Task: estimate the MACE-MPA-0+D3(BJ) (machine-learned potential) result for Co3Ag3SeS5 [Cm] (remark: doubtful: the cell and its end members may not have kept one structure).
Answer: ΔH_mix relative to AgCoS2 (R-3m) and AgCoSe2 (R-3m) 4.590 meV/atom

Task: estimate the PBEsol result for CoAgSeS [Cm] (remark: doubtful: the cell and its end members may not have kept one structure).
Answer: ΔH_mix relative to AgCoS2 (R-3m) and AgCoSe2 (R-3m) 2.891 meV/atom